DFT results

With r2SCAN+rVV10, we obtain for ZrSnF6 [P2/c] an E_f of -3.48 eV/atom.

Calculations on ScZn₂RbS₄ [P-3m1] with DFT (r2SCAN) yield a calculated E_g of 2.12 eV.

Calculations on Al₄CaNa [F-43m] with r2SCAN, from the optical spectrum yield a Drude plasma frequency of 6.48 eV.

With r2SCAN+rVV10, we obtain for K2Sb2B2O7 [P-3m1] a V/N of 13.4 Å³/atom.

With r2SCAN+rVV10, we obtain for Hf₂PdSe₆ [C2/m] a V/N of 23.5 Å³/atom.

Calculations on HfSeS₂ [Pm] with HSE06 with spin-orbit coupling yield a difference between the direct and fundamental band gaps (HSE06+SOC) of 0.08 eV and a HSE06 band gap reduction due to spin-orbit coupling of 0.03 eV.

With DFT (r2SCAN), we obtain for sodium aluminum tetrafluoride (NaAlF₄) [Pnma] an electronic dielectric constant of 1.85, a lowest optical phonon frequency of 55 cm⁻¹, a highest zone-centre vibrational frequency including the LO shift of 782 cm⁻¹ and a Pekar factor 1/ε_∞ − 1/ε_0 of 0.397.

With DFT (PBEsol), we obtain for AuSnSb [P63/mmc] a calculated E_g of 0.00 eV.

Calculations on BeAu₃Sr [P4mm] with DFT (PBE) yield a density ρ of 11.19 g cm⁻³, an E_hull (compound itself excluded from the hull) of -21 meV per atom, a cohesive energy (E_coh) of 3.42 eV/atom and a total density of states (TDOS) at E_F of 0.32 per eV per atom.

Calculations on Tl₆TeO₁₂ [R-3] with hybrid DFT (HSE06) yield a calculated minimum vertical gap between the valence and conduction bands of 0.81 eV.

With hybrid DFT (HSE06), we obtain for ReNaN₂ [P6₃/mmc] a calculated minimum vertical gap between the valence and conduction bands of 2.62 eV.

With DFT (r2SCAN), we obtain for Au₂CaRb₂H₂ [I4/mmm] a V/N of 27.0 Å³/atom.

Calculations on ScHgRbTe₃ [Cmcm] with DFT (r2SCAN) yield a magnetic moment per atom of 0.00 μB/atom.

Calculations on NaSmSe2 [R-3m] with r2SCAN+rVV10 yield an E_f of -1.98 eV/atom.

With r2SCANh, we obtain for FeNaSe₂ [I-42d] a band gap calculated with the r2SCANh hybrid functional of 1.96 eV and a difference between the direct and fundamental band gaps (r2SCANh) of 0.27 eV.

Calculations on CuThLiP₂ [Pnma] with DFT (LDA) yield a density ρ of 7.24 g cm⁻³ and a total density of states (TDOS) at E_F of 0.10 per eV per atom.

Calculations on Ti₂CH₂ [P-3m1] with r2SCAN+rVV10 yield a V/N of 8.3 Å³/atom.

With PBE0, we obtain for CsHBr₂ [I4/mcm] a magnetic moment per atom of 0.00 μB/atom.

Calculations on Hf5Pb3O [P63/mcm] with DFT (PBEsol) yield a magnetic moment per atom of 0.00 μB/atom.

Calculations on Sn₄Rh [P3₁21] with DFT (r2SCAN) yield a density ρ of 8.23 g cm⁻³, an E_hull (compound itself excluded from the hull) of 25 meV per atom, a cohesive energy (E_coh) of 3.92 eV/atom and a total density of states (TDOS) at E_F of 0.35 per eV per atom.

Calculations on PtTe [R-3m] with r2SCAN+rVV10 yield a lowest Drude plasma frequency in any crystal direction of 4.91 eV, a free-carrier plasma frequency along the direction where it is highest of 6.64 eV, an rms electron velocity at the Fermi level of 8.63 10⁵ m/s, a resistivity scaling figure of merit ρ_0 × λ of 11.7 10⁻¹⁶ Ω m², a best-axis resistivity scaling figure of merit ρ_0 × λ of 10.1 10⁻¹⁶ Ω m² and a highest ρλ among the transport axes of 17.4 10⁻¹⁶ Ω m².

With r2SCAN+rVV10, we obtain for NbO₂I [P4mm] a lowest optical phonon frequency of -158 cm⁻¹ and a highest zone-centre vibrational frequency including the LO shift of 803 cm⁻¹.

With phonons alone in PBEsol, with the spins held in order, at 300 K, we obtain for Mn₂VB₄ [Immm] a phonon-limited electrical resistivity at room temperature of 16.25 μΩ·cm and an electron mean free path due to electron-phonon scattering at room temperature of 8.3 nm.

With DFT (r2SCAN), we obtain for AgPtCs [P4/mmm] an E_f of 0.56 eV/atom.